Crystal  Space group  Theory  Formation energy [eV per atom]  lab value
Mg3Sb2  P-3m1  r²SCAN, corrected for spin-orbit coupling  -0.50  formation enthalpy -300.1 kJ/mol
half-Heusler TiNiSb  -  vdW-DF3-opt2  -0.50  -